First-principles data

O7Sb2Zn2 [Fd-3m]
functional: HSE
magnetic moment: 0.0 μB/atom

CrRu [P63/mmc]
functional: r²SCAN
volume: 13 Å³/atom